Simulation summary

Sc₄TiTaC₅ (Cm, monoclinic) | r2SCAN | volume: 13 Å³ per atom
ZrNb2O7 (C2/c) | r2SCAN | shear modulus: 68 GPa | Young's modulus: 175 GPa
Mg₄Zn₂As₂Te₃ (I4̄m2, tetragonal) | r²SCAN+rVV10 | net moment: 0.0 μB per atom
K₂UW₂O₁₀ (Pnma, orthorhombic) | r2SCAN | net moment: 0.0 μB per atom